First-principles data

CsKCl2 [R-3m] / r2SCAN+rVV10 / Cs 5p orbital occupancy per atom: 6.0 / centroid of the occupied Cs 5p PDOS (E_VBM = 0): -5.91 eV / K 3p orbital occupancy per atom: 6.0 / centroid of the occupied K 3p PDOS (E_VBM = 0): -10.84 eV / Cl 3p orbital occupancy per atom: 5.8 / centroid of the occupied Cl 3p PDOS (E_VBM = 0): -0.36 eV
K2BaThS4 [P2/m] / r2SCAN+rVV10 / K 3p orbital occupancy per atom: 6.0 / centroid of the occupied K 3p PDOS (E_VBM = 0): -12.74 eV / Ba 5p orbital occupancy per atom: 6.0 / centroid of the occupied Ba 5p PDOS (E_VBM = 0): -11.36 eV / Th 6d orbital occupancy per atom: 2.2 / Th 5f orbital occupancy per atom: 0.6
Rb2AgNbSe4 [Fddd] / r2SCAN+rVV10 / Rb 4p orbital occupancy per atom: 6.0 / centroid of the occupied Rb 4p PDOS (E_VBM = 0): -10.57 eV / Ag 4d orbital occupancy per atom: 9.7 / centroid of the occupied Ag 4d PDOS (E_VBM = 0): -3.64 eV / Nb 4d orbital occupancy per atom: 4.0 / Se 4p orbital occupancy per atom: 4.7
La7CoPt4 [Cm] / DFT (r2SCAN) / Pt 5d orbital occupancy per atom: 8.9 / centroid of the occupied Pt 5d PDOS (E_F = 0): -3.64 eV
Mg2NiIn [P4/mmm] / DFT (r2SCAN) / Ni 3d orbital occupancy per atom: 9.1 / centroid of the occupied Ni 3d PDOS (E_F = 0): -1.65 eV / In 5s orbital occupancy per atom: 1.4 / centroid of the occupied In 5s PDOS (E_F = 0): -5.60 eV / In 5p orbital occupancy per atom: 2.8 / centroid of the occupied In 5p PDOS (E_F = 0): -3.17 eV
Y2Ga3Ge [Pmm2] / DFT (r2SCAN) / Y 4d orbital occupancy per atom: 2.1 / centroid of the occupied Y 4d PDOS (E_F = 0): -2.28 eV / Ga 4s orbital occupancy per atom: 0.9 / centroid of the occupied Ga 4s PDOS (E_F = 0): -7.73 eV / Ga 4p orbital occupancy per atom: 2.3 / centroid of the occupied Ga 4p PDOS (E_F = 0): -3.41 eV
Zn2In2Sn [P4/mbm] / DFT (r2SCAN) / Zn 3d orbital occupancy per atom: 10 / centroid of the occupied Zn 3d PDOS (E_F = 0): -7.73 eV / In 5s orbital occupancy per atom: 1.6 / centroid of the occupied In 5s PDOS (E_F = 0): -4.65 eV / In 5p orbital occupancy per atom: 2.1 / centroid of the occupied In 5p PDOS (E_F = 0): -3.74 eV
caesium nitrate [P3_1] / DFT (r2SCAN) / Cs 5p orbital occupancy per atom: 6.0 / centroid of the occupied Cs 5p PDOS (E_VBM = 0): -6.12 eV / N 2p orbital occupancy per atom: 1.8 / centroid of the occupied N 2p PDOS (E_VBM = 0): -7.66 eV / O 2p orbital occupancy per atom: 4.5 / centroid of the occupied O 2p PDOS (E_VBM = 0): -2.93 eV